Computed values

At the DFT (r2SCAN) level, CaAg2Sc2V2SiO12 [I4_1/acd, no. 142] shows a rigidity modulus of 46 GPa and an elastic modulus (E) of 122 GPa.

According to DFT (r2SCAN), NaSrCaGeN3(001) [C2/c, no. 15] has an E_surf of 0.73 J/m2.

According to G0W0 with spin-orbit coupling, Mg2GeO4 [Imma] has a calculated energy gap of 6.07 eV. As measured, Mg2GeO4 (spinel, Fd-3m) has an optical gap of 5.1 eV (film, spectroscopic ellipsometry).

According to DFT (r2SCAN), Sc2GeN [P6_3/mmc, no. 194] has an enthalpy of formation of -1.44 eV/atom.

At the DFT (r2SCAN) level, BaIr2Si2 [P2_1/c, no. 14] shows an enthalpy of formation of -0.96 eV/atom.

At the r2SCAN+rVV10 level, GeAs2S [Pmn21] shows a crystal density of 4.72 g/cm3, an energy relative to competing phases of 53 meV/atom and a cohesive energy per atom of 3.45 eV/atom.

At the r2SCAN+rVV10 level, the (111) surface of vacancy-ordered double perovskite cesium hexabromotellurate(IV) [Fm-3m, no. 225] shows an ionisation energy of 6.11 eV.

At the HSE06, of the electrons alone, at long wavelengths level, CuB3P2S2 [P-4m2, no. 115] shows a birefringence of 0.064 and a refractive index (RI) of 2.753.

According to r2SCAN+rVV10, BeSnP2 [I-42d] has a crystal density of 4.00 g/cm3, an energy relative to competing phases of 0 meV/atom and a cohesive energy per atom of 3.91 eV/atom.

According to DFT (r2SCAN), Rb2AuH [Fm-3m, no. 225] has a crystal density of 4.86 g/cm3.

According to r2SCAN+D4, ZrTe2Se(102) [P2_1/m, no. 11] has an E_surf of 0.22 J/m2.

According to DFT (r2SCAN), Be5O4F2 [Amm2, no. 38] (temperature: 300) has a r2SCAN-BTE phonon thermal conductivity at room temperature, maximised over all directions of 60.51 W m-1 K-1, an isotopically pure average lattice thermal conductivity at room temperature (r2SCAN, BTE) of 40.05 W m-1 K-1, a four-phonon scattering fraction for heat-carrying modes at room temperature from the Boltzmann transport equation with r2SCAN of 5.8 %, a Λ at κ_cum/κL = 0.5 (r2SCAN phonon BTE, 300 K) of 61.8 nm, a lattice thermal conductivity κa at room temperature from r2SCAN BTE calculations of 26.17 W m-1 K-1 and a lattice contribution to the thermal conductivity along b at room temperature (Boltzmann transport, r2SCAN meta-GGA) of 60.51 W m-1 K-1.

According to r2SCAN+rVV10, Bi2Mg6Al3SbTe6(10-10) [P31m, no. 157] has an ionisation energy of 5.21 eV.

At the DFT (r2SCAN) level, silver hexathiohypodiphosphate [P2_1/c, no. 14] shows a net spin moment of 0.00 μB/atom.

At the DFT (r2SCAN) level, the (10-12) surface of Ac5Pb3Ge [P63/mcm] (remark: perhaps lowered by a distortion) shows an E_surf of 0.72 J/m2.

According to TASK, HBO2 [P1] has a calculated offset of the lowest direct gap above the band gap from the TASK meta-GGA of 0.54 eV.

According to r2SCAN+D4, W2Si3As3SeS3 [P-6] has a cell volume per atom of 21.6 Å³ per atom.

At the r2SCAN+rVV10 level, Be5ZnAs2Se3 [Imm2, no. 44] shows an enthalpy of formation of -0.55 eV/atom.

According to DFT (r2SCAN), AgHg2GaS4 [I-42m, no. 121] has a cell volume per atom of 23.7 Å³ per atom.

At the DFT (r2SCAN) level, GaO [Pnnm] shows a crystal density of 4.81 g/cm3 and a cohesive energy per atom of 4.57 eV/atom.

At the DFT (r2SCAN) level, Sc2WC2N [P63/mmc] shows a net spin moment of 0.00 μB/atom.

According to DFT (r2SCAN), ThMo6Se2S6 [P-1] has a compression modulus of 102 GPa.

According to r2SCAN, Reuss's bound at 300 K, aluminium arsenide has a BR (300 K, r2SCAN) of 74.3 GPa. In experiments on it, the bulk modulus is 77 GPa (zincblende).

According to hybrid DFT (HSE06), Sr4HfN4 [P-1, no. 2] has a calculated energy gap of 1.75 eV.

At the DFT (r2SCAN) level, ZnAl3As3S(210) [Pmn2_1, no. 31] shows an E_surf of 0.67 J/m2.

At the DFT-PBEsol level, the (0001) surface of Nb2BSe [P63/mmc] shows an E_surf of 1.31 J/m2.

At the r2SCAN+D4 level, Bi3Sb4(10-14) [R-3m, no. 166] shows an E_surf of 0.38 J/m2.

At the DFT (r2SCAN) level, Mg2ZnO3 [Immm, no. 71] shows an enthalpy of formation of -2.50 eV/atom.

According to DFT (r2SCAN), Ba3Be4Si4B4O21 [Pc, no. 7] (remark: without LO-TO splitting) has a top zone-centre optical mode of 1210 cm⁻¹.

At the r2SCAN+rVV10 level, Cs2SnBr2F2(101) [Pnma, no. 62] shows an E_surf of 0.26 J/m2.

At the r2SCAN+rVV10 level, zinc germanium diarsenide [P-4m2, no. 115] shows a crystal density of 5.37 g/cm3, a cohesive energy per atom of 3.16 eV/atom and a total density of states (TDOS) at EF of 0.023 per eV per atom. When ZnGeAs2 (I-42d) is measured, the density is 5.26 g/cm³ (298 K, pycnometry).

At the r2SCAN+U level, ZnNiO2 [R-3m, no. 166] shows a r2SCAN+U BTE phonon MFP at 50% thermal conductivity accumulation at room temperature of 33.6 nm and a r2SCAN+U BTE 4ph share of heat-carrying phonon scattering at room temperature of 11.0 %.